- Ba2VO4 in Pnma: r2SCAN+U Weiss temperature θW 1.6 K
- Cu2MgCr4S8 in R-3m: r2SCAN Weiss temperature θW 121 K
- FeZr2S4 in Cm: r2SCAN Weiss temperature θW -76 K
- C16H32CoN2O16P4 in P-1: r2SCAN+rVV10 Weiss temperature θW -0.25 K
- VBr2 (vanadium(II) bromide) in P-3m1: r2SCAN+U+rVV10 Weiss temperature θW -123 K [experiment: Curie-Weiss temperature = -335 K (CdI2 type, from high-temperature susceptibility, magnetic susceptibility)]
- Sr3CoN3 in P63/m: r2SCAN Weiss temperature θW -178 K
- samsonite (Ag4MnSb2S6): r2SCAN Weiss temperature θW -33 K
- FeRu2(CO)6Cl6·8H2O in P-1: r2SCAN+U+rVV10 Weiss temperature θW -0.67 K
- K2MnGeTe4 in I-42m: r2SCAN+rVV10 Weiss temperature θW -82 K
- Na3InCr2Se6 in C2/m: r2SCAN Weiss temperature θW 118 K
- Li4GeRuO6 in C2: r2SCAN Weiss temperature θW 29 K
- V3Mn3Si2 in R32: r2SCAN Weiss temperature θW -1480 K